{"compound": "VPtSe2Te2", "space_group": "P-3m1", "system": "on the lattice of TaPtSe2Te2", "method": "rVV10", "elastic stiffness constant C13 [GPa]": 21.84, "elastic stiffness constant C33 [GPa]": 17.52, "elastic stiffness constant C44 [GPa]": 11.09, "largest atomic spin magnetic moment [μB]": 1.407, "ν_H": 0.307}
{"compound": "RbLuTe2", "space_group": "P63/mmc", "method": "PBEsol", "elastic stiffness constant C13 [GPa]": 18.67, "elastic stiffness constant C33 [GPa]": 54.91, "elastic stiffness constant C44 [GPa]": 20.02, "ν_H": 0.249, "polycrystalline longitudinal sound velocity [km/s]": 3.002, "polycrystalline transverse sound velocity [km/s]": 1.736}
{"compound": "SnSi5C6", "space_group": "P-4m2, no. 115", "method": "GFN1-xTB (tight binding)", "elastic stiffness constant C13 [GPa]": 135.1, "elastic stiffness constant C33 [GPa]": 302.8, "elastic stiffness constant C44 [GPa]": 147.0, "ν_H": 0.243, "hardness (Vickers, empirical estimate) [GPa]": 18.52, "polycrystalline longitudinal sound velocity [km/s]": 9.555}
{"compound": "Mg4Rb2Cs2Sb3As", "space_group": "I4mm, no. 107", "method": "r2SCAN", "elastic stiffness constant C13 [GPa]": 11.76, "elastic stiffness constant C33 [GPa]": 25.70, "elastic stiffness constant C44 [GPa]": 7.60, "ν_H": 0.243, "polycrystalline longitudinal sound velocity [km/s]": 3.080, "polycrystalline transverse sound velocity [km/s]": 1.796}
{"compound": "CrW4NbN6", "space_group": "P-6m2, no. 187", "system": "spin-polarized, FM", "method": "PBEsol", "elastic stiffness constant C13 [GPa]": 222.4, "elastic stiffness constant C33 [GPa]": 787.4, "elastic stiffness constant C44 [GPa]": 124.2, "largest atomic spin magnetic moment [μB]": 0.401, "ν_H": 0.283, "polycrystalline longitudinal sound velocity [km/s]": 6.684}
{"compound": "Rb2MgGeS4", "space_group": "I-42m", "method": "PBEsol", "elastic stiffness constant C13 [GPa]": 9.17, "elastic stiffness constant C33 [GPa]": 92.49, "elastic stiffness constant C44 [GPa]": 10.45, "ν_H": 0.275, "polycrystalline longitudinal sound velocity [km/s]": 3.726, "polycrystalline transverse sound velocity [km/s]": 2.077}
{"compound": "PbZrN2", "space_group": "R-3m", "method": "HSE06", "elastic stiffness constant C13 [GPa]": 77.81, "elastic stiffness constant C33 [GPa]": 335.8, "elastic stiffness constant C44 [GPa]": 78.92, "ν_H": 0.241, "polycrystalline longitudinal sound velocity [km/s]": 5.680, "polycrystalline transverse sound velocity [km/s]": 3.318}
{"compound": "Sn2HfS2Se4", "space_group": "P3m1, no. 156", "method": "rev-vdW-DF2", "elastic stiffness constant C13 [GPa]": 12.25, "elastic stiffness constant C33 [GPa]": 31.08, "elastic stiffness constant C44 [GPa]": 8.96, "ν_H": 0.245}